Computed values

crystal	space group	system	functional	remark	electron affinity [eV]
InGaSe2	R3m	sheet, 4 layers	PBE0@PBE	doubtful	4.0